compound, symmetry, system, theory, remark, result
TaMoN2, P-3m1, "neutral Ta-on-Mo antisite (site 1 of 2), 32-atom cell", PBE, -, density of states within about 0.4 eV of the Fermi energy 0.409 states/eV per atom
MnP-type NiSi, Pnma, "Fe substituting for Ni, 6.25% Fe", PBE, -, density of states within about 0.4 eV of the Fermi energy 0.303 states/eV per atom
tetragonal ordered Ba0.5Sr0.5NbO3, "P4/mmm, tetragonal", -, optB86b-vdW, -, density of states within about 0.4 eV of the Fermi energy 0.249 states/eV per atom
hexagonal TiMoS2Te2, "P-6m2, hexagonal", "P_S center, 1 in 8", rev-vdW-DF2, doubtful, density of states within about 0.4 eV of the Fermi energy 0.578 states/eV per atom
monoclinic MoAl5, "C2/c, monoclinic", "Pb_Al center (next to 10 Al and 2 Mo), 1 in 30", r2SCAN, -, density of states within about 0.4 eV of the Fermi energy 0.272 states/eV per atom
hexagonal Ti2MoCN2, "P-6m2, hexagonal", "S_N center, 1 in 8", PBE, -, density of states within about 0.4 eV of the Fermi energy 0.556 states/eV per atom
In2BP2As, I-4m2, "neutral In-on-As antisite, 30-atom cell", LAK, doubtful, density of states within about 0.4 eV of the Fermi energy 0.234 states/eV per atom
hexagonal Li11Mg, "P-6m2, hexagonal", -, PW91, -, density of states within about 0.4 eV of the Fermi energy 0.450 states/eV per atom
famatinite Cu3SbS4, I-42m, "neutral Cu-on-S antisite, 32-atom cell", PBE, -, density of states within about 0.4 eV of the Fermi energy 0.358 states/eV per atom
hexagonal AuAg3, "P63/mmc, hexagonal", "Pd_Au center, 1 in 6", PBEsol, doubtful, density of states within about 0.4 eV of the Fermi energy 0.249 states/eV per atom
monoclinic Y2Te5, "P21/m, monoclinic", "Se_Te center (site 4 of 5), 1 in 20", LDA, -, density of states within about 0.4 eV of the Fermi energy 0.221 states/eV per atom
tetragonal YTiSi, "P4/nmm, tetragonal", "vanadium substituting for titanium, 25% V", PBEsol, -, density of states within about 0.4 eV of the Fermi energy 1.047 states/eV per atom
orthorhombic TiVO4, "Pnc2, orthorhombic", -, r2SCAN, -, density of states within about 0.4 eV of the Fermi energy 0.256 states/eV per atom; spin polarization around the Fermi energy 99.71 %; maximum spin magnetic moment on a single atom 1.021 μB
trigonal TiMo3N4, "P-3m1, trigonal", "S_N center (next to 3 Mo and 3 Ti), 25% S", r2SCAN, -, density of states within about 0.4 eV of the Fermi energy 0.481 states/eV per atom
rhombohedral Hf2Ti3CN4, "R-3m, rhombohedral", "Nb_Ti center (site 2 of 2), 1 in 12", r2SCAN, -, density of states within about 0.4 eV of the Fermi energy 0.351 states/eV per atom
cubic Au2Na, "Fd-3m, cubic", -, LDA, -, density of states within about 0.4 eV of the Fermi energy 0.246 states/eV per atom
orthorhombic Ag2CuSn, "Pmm2, orthorhombic", "As_Sn center (site 1 of 2), 25% As", PBE, -, density of states within about 0.4 eV of the Fermi energy 0.270 states/eV per atom
hexagonal WVS4, "P-6m2, hexagonal", "Nb_W center, 1 in 4", vdW-DF-C09, -, density of states within about 0.4 eV of the Fermi energy 0.431 states/eV per atom; spin polarization around the Fermi energy -15.48 %; net spin magnetic moment per cell 2.89 μB; maximum spin magnetic moment on a single atom 0.746 μB
triclinic ordered Sn0.5Si0.5, "P1, triclinic", -, LDA, -, density of states within about 0.4 eV of the Fermi energy 0.151 states/eV per atom
cubic Mo3Ru, "Fm-3m, cubic", -, LDA, -, density of states within about 0.4 eV of the Fermi energy 1.337 states/eV per atom
HfTiV2O8, C222, -, PBEsol, -, density of states within about 0.4 eV of the Fermi energy 0.430 states/eV per atom; spin polarization around the Fermi energy 89.24 %; maximum spin magnetic moment on a single atom 0.956 μB
trigonal ordered In0.5Ga0.5P0.5Sb0.5, "P3m1, trigonal", "Sn_Ga center, under +2% of biaxial strain in the (0001) plane (on the ordered crystal's own axes), 1 in 9", r2SCAN+rVV10+SOC, -, density of states within about 0.4 eV of the Fermi energy 0.170 states/eV per atom
BaMg4Si3, P4/mmm, "neutral Ba vacancy, 32-atom cell", PBEsol, -, density of states within about 0.4 eV of the Fermi energy 0.232 states/eV per atom
orthorhombic TiNb2MoSi8, "C222, orthorhombic", "In_Si center (next to 1 Mo, 3 Nb, 9 Si and 1 Ti), 1 in 16", r2SCAN+D3(BJ), -, density of states within about 0.4 eV of the Fermi energy 0.354 states/eV per atom
orthorhombic CoAgSiGe, "Pmc21, orthorhombic", -, LDA (VWN), -, density of states within about 0.4 eV of the Fermi energy 0.427 states/eV per atom
tetragonal MoSiC2, "P-4m2, tetragonal", "F_i^{0} center, under +1% of biaxial strain in the (001) plane (on the ordered crystal's own axes), 32-atom cell", PBE, -, density of states within about 0.4 eV of the Fermi energy 0.636 states/eV per atom
tetragonal NaAlGe, "P4/nmm, tetragonal", "Va_Ge^{0} center, 24-atom cell", r2SCAN, -, density of states within about 0.4 eV of the Fermi energy 0.171 states/eV per atom
alpha-LaC2, -, "N_C center, 1 in 16", PBEsol, -, density of states within about 0.4 eV of the Fermi energy 0.333 states/eV per atom
hexagonal MgPb2, "P-6m2, hexagonal", -, SCAN, -, density of states within about 0.4 eV of the Fermi energy 0.460 states/eV per atom
cubic Na2CdPb, "F-43m, cubic", "Cd_Pb^{0} center, 32-atom cell", PBEsol, -, density of states within about 0.4 eV of the Fermi energy 0.225 states/eV per atom
TaNbAl10, P312, -, PBEsol, doubtful, density of states within about 0.4 eV of the Fermi energy 0.489 states/eV per atom
TaNbAsP, Cm, "Zr substituting for Nb (next to 2 As and 4 P), under -0.75% of biaxial strain in the (010) plane (on the ordered crystal's own axes), 25% Zr", PBE, doubtful, density of states within about 0.4 eV of the Fermi energy 0.330 states/eV per atom